Calculated properties

formula, space group, case, theory, unit-cell edge length a [Å], lattice parameter c [Å], theoretical density [g cm⁻³], average nearest-neighbour interatomic distance [Å], minimum distance from Ti to its nearest neighbors [Å], maximum distance from Ti to its first-shell neighbors [Å]
TiMoSe2Te2, P-6m2, -1.6% biaxial strain in the (0001) plane, PBE+D3(BJ), 3.354, 13.44, 7.064, 2.643, 2.742, 2.742